Computed values

symmetric Σ5 [001] tilt grain boundary on the (210) plane of CsCl-type RuAl containing W in place of Al, solute coverage of 0.84 nm⁻²
functional: DFT (r2SCAN)
remark: the solute's site lies off the boundary plane
minimum W–Ru separation: 2.56 Å
minimum W–Al separation: 2.86 Å
expansion normal to the boundary relative to the clean boundary: 0.02 Å